Calculated properties

a-InGaZnO4 (low density, 5.53 g/cc), Ga atom (bonded to 4 O; 3.71 Å from the defect) at interstitial H (charge +1; as a hydroxyl; nearest metals Zn at 2.3 Å, Zn at 2.4 Å, In at 2.5 Å, Ga at 2.7 Å and Ga at 3.4 Å) / LAK on r²SCAN geometries (remark: such values missed their lab check; a learned potential made the glass) / quadrupole coupling C_Q of ⁷¹Ga: 12.8 MHz
non-crystalline Ga2O3, Ga atom (bonded to 5 O at 1.87 to 2.12 Å), quenched, defect-free, sample ID 2 / HSE06 on r²SCAN geometries (remark: such values missed their lab check; a learned potential made the glass) / quadrupole coupling C_Q of ⁷¹Ga: -19.0 MHz
indium gallium oxide (amorphous, 1 In per 5 Ga), Ga atom (bonded to 5 O at 1.85 to 2.07 Å) (the lower in coupling of 2 such), quenched, defect-free, sample ID 1 / HSE06 on r²SCAN geometries (remark: such values missed their lab check; a learned potential made the glass) / quadrupole coupling C_Q of ⁷¹Ga: -22.8 MHz